{"compound": "bare amorphous InGaZnO4 substrate", "system": "surface In atom (bonded to 3 O, and to N of the adsorbate; 0.7 Å below the adsorbate-free surface's top heavy atom) beside intact adsorbed SiH3(NiPr2), coverage = 0.86/nm2", "method": "HSE06 ΔSCF on r2SCAN+rVV10 geometries", "remark": "its lab check passed, but had no case like this; one small patch, and a learned potential made the glass; partly dissociated, with a bond stretched by over 18%; its calibration, in a metal, may not carry over; at best metastable, as a reacted form is lower; a bond of the surface opens", "In 3d5/2 binding energy (referenced to the vacuum level of the adsorbate-free surface, calibrated to one measured line) [eV]": 451.12}